We ran r2SCAN on r2SCAN+rVV10 geometries on a (110)-cut slab of B1-AlN (Fm-3m) with 16 cationic layers and vacuum on both sides (bare) (remark: not checked against measurements) and found that its γ_surf (mean of both faces) is 3.55 J/m2, its total energy with respect to the bulk wurtzite structure (space group P63mc) is 648.9 meV per cation, its energy of the crystal that it was cut from relative to the bulk wurtzite (P63mc) phase is 331.0 meV per cation and its magnitude of the vacuum-level offset between the two faces is 0.00 eV.
We ran r2SCAN on r2SCAN+rVV10 geometries on a slab model of the monoclinic Hf0.5Zr0.5O2 (-111) surface (P21/c, free-standing, 3 cation layers) (Hf and Zr in alternate planes, with 4 H2O taken up on each face per 44 Å² cell) (remark: the same calculation in r2SCAN+rVV10 missed its lab check) and found that its γ_surf (mean of both faces, relative to the crystal and free H2O at 0 K) is -0.42 J/m2 and its adsorption energy per H2O relative to the bare film (negative if favorable) is -1.112 eV.
When a free-standing (-111) film of 3 cation layers cut from monoclinic (P21/c) HfO2 (bare) is calculated with PBEsol on r2SCAN+rVV10 geometries (remark: not checked against measurements), the γ_surf (mean of both faces) is 1.18 J/m2, the energy measured from that of the bulk P21/c monoclinic structure is 534.9 meV per cation and the magnitude of the vacuum-level offset between the two faces is 0.00 eV.
When the (201) surface plane of platinum monosilicide (PtSi) (Pnma, No. 62) (outer planes as cut: Si/Pt/PtSi/PtSi at depths of 0.0/0.3/0.6/1.7 Å, axes: 5.7 × 3.6 × 6.0 Å) is calculated with r2SCAN+rVV10//rev-vdW-DF2 (remark: not checked against measurements), the γ_surf is 2.05 J/m2.
When an isolated TiO2(110) slab of 12 cation layers cleaved from bulk anatase (I41/amd) (with 1 H2O taken up on each face per 25 Å² cell) is calculated with r2SCAN on r2SCAN+rVV10 geometries (remark: the same calculation in r2SCAN+rVV10 missed its lab check), the γ_surf (mean of both faces, relative to the crystal and free H2O at 0 K) is 0.37 J/m2 and the adsorption energy per H2O relative to the bare film (negative if favorable) is -1.516 eV.
When the (11-21) surface plane of niobium disilicide (NbSi2) (P6422, No. 181) (outer planes as cut: NbSi/Si/NbSi2/NbSi at depths of 0.0/0.1/0.4/0.8 Å) is calculated with rev-vdW-DF2 (remark: not checked against measurements), the γ_surf is 2.15 J/m2.
We ran r2SCAN+rVV10 on a free-standing α-Al2O3(10-10) thin film (corundum, R-3c, 8 cation layers) (indexed on a 4.8 × 4.8 × 13.0 Å cell, bare) (remark: not checked against measurements) and found that its γ_surf (mean of both faces) is 2.65 J/m2, its energy relative to the bulk α (corundum, R-3c) phase is 635.5 meV per cation and its magnitude of the vacuum-level offset between the two faces is 0.00 eV.
We ran RPBE on rescaled PBEsol geometries on the crystal surface cut parallel to the (2 1 -1) plane of moly disilicide (MoSi2) (C11b structure, unreconstructed, vicinal to (110), third lowest-energy edge termination in PBEsol at midway chemical potentials, whose least coordinated atom is Mo with 5 neighbours, with 1 fewer Si atom per period than the crystal and its terraces would have) (remark: not checked against measurements) and found that its γ_surf (chemical potentials midway between the pure elements' limits) is 2.64 J/m2.
We ran r2SCAN+rVV10 on a free-standing (011) film of 8 cation layers cut from polar orthorhombic (Pca21) ZrO2 (polar axis c, with 1 × (NH2⁻ added on the positive face and H⁺ added on the negative face) per 38 Å² cell) (remark: not checked against measurements) and found that its γ_surf (mean of both faces, relative to the crystal and free NH3 at 0 K) is 1.48 J/m2, its E_form from bulk monoclinic P21/c and free molecular NH3 at 0 K is 472.1 meV per cation and its energy of the parent bulk crystal relative to the bulk monoclinic (P21/c) phase is 34.8 meV per cation.
We ran LDA on r2SCAN+rVV10 geometries on a (110)-cut slab of B1-MgO (Fm-3m) with 10 cationic layers and vacuum on both sides (at +2% biaxial strain, bare) (remark: not checked against measurements) and found that its γ_surf (mean of both faces, relative to the equally strained crystal) is 2.48 J/m2, its energy relative to the bulk rock salt (Fm-3m) phase without strain is 427.6 meV per cation, its energy of the equally strained crystal that it was cut from relative to the bulk rock salt (Fm-3m) phase without strain is 28.6 meV per cation and its magnitude of the vacuum-level offset between the two faces is 0.00 eV.
We ran RPBE on rescaled PBEsol geometries on the (1 1 -1) surface of WSi2 (C11b structure, unreconstructed, vicinal to (110), lowest-energy edge termination in PBEsol at midway chemical potentials, whose least coordinated atom is Si with 5 neighbours, with 1 more Si atom per period than the crystal and its terraces would have) (remark: not checked against measurements) and found that its γ_surf (chemical potentials midway between the pure elements' limits) is 2.00 J/m2.
We ran optB88-vdW//rev-vdW-DF2 on the (10-11) surface plane of pentatitanium trisilicide (Ti5Si3) (P63/mcm, No. 193) (outer planes as cut: TiSi/Ti/Si/Ti2 at depths of 0.0/0.3/0.4/1.0 Å) (remark: not checked against measurements) and found that its γ_surf (at mid-range chemical potentials) is 2.40 J/m2.
We ran rev-vdW-DF2 on the (111) surface plane of hafnium monosilicide (HfSi) (Pnma, No. 62) (outer planes as cut: Si/Hf/Si/Hf at depths of 0.0/0.7/0.8/1.1 Å, axes: 6.9 × 3.8 × 5.2 Å) (remark: not checked against measurements) and found that its γ_surf is 2.03 J/m2.
When the (101) surface of Rh2Si (Pnma) (outer planes as cut: Rh/Rh/Rh/Si at depths of 0.0/0.2/0.4/0.7 Å, number 2 by rising energy of 2 such terminations, which differ deeper down, axes: 5.5 × 3.9 × 7.4 Å) is calculated with r2SCAN+rVV10//rev-vdW-DF2 (remark: not checked against measurements), the γ_surf (at mid-range chemical potentials) is 3.19 J/m2.
When the (775) surface plane of metallic rhodium (Rh) (Fm-3m, No. 225) (unreconstructed, vicinal to (111)) is calculated with RPBE on rescaled PBEsol geometries (remark: not checked against measurements), the γ_surf is 1.95 J/m2.
When the (401) surface plane of nickel monoaluminide (NiAl) (Pm-3m, No. 221) (unreconstructed, vicinal to Al-ended (100), second lowest-energy edge termination in PBEsol at midway chemical potentials, whose least coordinated atom is Al with 6 neighbours, with 0.5 more Al atoms per period than the crystal and its terraces would have) is calculated with LDA on rescaled PBEsol geometries (remark: not checked against measurements; may include a rearrangement that the flat terrace's cell can't make), the γ_surf (chemical potentials midway between the pure elements' limits) is 2.43 J/m2.